First-principles data

At the LAK on r²SCAN geometries level, a Zn atom (bonded to 4 O; 3.17 Å from the defect) at interstitial H (charge +1; as a hydroxyl; nearest metals In at 2.6 Å, In at 2.7 Å, In at 2.8 Å, Ga at 2.8 Å and Zn at 2.9 Å) in a-InGaZnO4 model prepared by cooling at 270 K/ps (remark: such values missed their lab check; a learned potential made the glass; includes a lasting rearrangement of the glass; the sign means little, as η is near 1) shows a zinc-67 quadrupolar coupling C_Q of -18.5 MHz.